According to r²SCAN+rVV10, tBuCOOH adsorbed on amorphous SiO2 with 4.1 Si-CH3 per nm² (coverage 0.69 per nm², reacted: C6H13O2 (with CH3 from the surface, on Si)) (remark: not checked against measurements; one small patch, and a learned potential made the glass; other products may be lower) has a reactive adsorption energy E$_{ads}$ vs. gas-phase adsorbate (more negative = stronger binding) of -1.09 eV.
According to RPBE-D3//r²SCAN+rVV10, CF2 adsorbed on Si(100)-(2×1), with one H on each dimer atom (coverage 0.85 per nm², reacted: CHF2 (with H from the surface, on Si)) (remark: not checked against measurements; other products may be lower) has a reactive adsorption energy E$_{ads}$ vs. gas-phase adsorbate (more negative = stronger binding) of -2.46 eV.
According to RPBE-D3//r²SCAN+rVV10, the HF/monoclinic ZrO$_{2}$(001) adsorption system, bare surface (coverage 0.93 per nm², reacted: split into F (on Zr) and H (on O), 1 F-H bond opened) (remark: not checked against measurements; the surface is metastable, as it has a lower form) has a reactive adsorption energy E$_{ads}$ vs. gas-phase adsorbate (more negative = stronger binding) of -2.45 eV.
At the ωB97M-V//r²SCAN+rVV10 level, hexafluoroacetylacetone (enol) adsorbed on hydroxylated α-Al2O3(0001), with 15.3 bridging OH per nm² (coverage 0.73 per nm², reacted: split into C5HO2F6 (unbound) and H (on O), 1 O-H bond opened) (remark: not checked against measurements; other products may be lower) shows a reactive adsorption energy E$_{ads}$ vs. gas-phase adsorbate (more negative = stronger binding) of -1.19 eV.
At the rev-vdW-DF2//r²SCAN+rVV10 level, hydroxylated monoclinic HfO$_{2}$(-111) with 2.3 terminal OH, 2.3 bridging OH and 2.3 H$_{2}$O per nm², with NF$_{3}$ adsorbed (coverage 0.76 per nm², reacted: split into NOF (with O from the surface, unbound) and 2 × F (on Hf), 2 F-N bonds opened) (remark: not checked against measurements; other products may be lower) shows a reactive adsorption energy E$_{ads}$ vs. gas-phase adsorbate (more negative = stronger binding) of -4.70 eV.
At the vdW-DF2 level, SiMe2(NMe2)2 adsorbed on TiN(111), with a full layer of O in the places of the next N, and H on one O in three (coverage 1.08 per nm², reacted: SiC6H19N2 (with H from the surface, unbound)) (remark: not checked against measurements; an idealized termination; other products may be lower) shows a reactive adsorption energy E$_{ads}$ vs. gas-phase adsorbate (more negative = stronger binding) of -1.13 eV.
According to ωB97M-V//r²SCAN+rVV10, SiBr$_{4}$ on an initially clean TiO$_{2}$(101) surface, anatase polymorph (coverage 0.86 per nm², reacted: split into SiBr3 (on O and Ti) and Br (on Ti), 1 Br-Si bond opened) (remark: not checked against measurements; other products may be lower) has a reactive adsorption energy E$_{ads}$ vs. gas-phase adsorbate (more negative = stronger binding) of -1.70 eV.
According to r²SCAN+rVV10, Hf(NMe2)4 adsorbed on W(110), with half a layer of O in threefold hollows (2×1) (coverage 0.88 per nm², reacted: split into HfC6H18N3 (on O and W) and C2H6N (on W), 1 Hf-N bond opened) (remark: not checked against measurements; other products may be lower) has a reactive adsorption energy E$_{ads}$ vs. gas-phase adsorbate (more negative = stronger binding) of -3.30 eV.
According to r²SCAN+rVV10, H$_{2}$O adsorbate on the clean (110) surface of molybdenum (coverage 0.89 per nm², reacted: split into OH (on Mo) and H (on Mo), 1 O-H bond opened) (remark: this method missed its lab check; other products may be lower) has a reactive adsorption energy E$_{ads}$ vs. gas-phase adsorbate (more negative = stronger binding) of -2.35 eV.
At the ωB97M-V//r²SCAN+rVV10 level, AlMe3 adsorbed on Ge(100)-(2×1), with one SH and one H on each dimer, and every SH on the same side of the row (coverage 0.78 per nm², reacted: split into AlC2H7S (with SH from the surface, unbound) and CH3 (on Ge), 1 Al-C bond opened) (remark: not checked against measurements; counts from the monomer, though the vapour can be largely dimers; other products may be lower) shows a reactive adsorption energy E$_{ads}$ vs. gas-phase adsorbate (more negative = stronger binding) of -1.05 eV.
At the vdW-DF2 level, Si(CH3)3Cl(ads) on clean Ru(0001) (coverage 0.99 per nm², reacted: split into SiC3H9 (on Ru) and Cl (on Ru), 1 Si-Cl bond opened) (remark: the same calculation in r2SCAN+rVV10 missed its lab check; other products may be lower) shows a reactive adsorption energy E$_{ads}$ vs. gas-phase adsorbate (more negative = stronger binding) of -1.00 eV.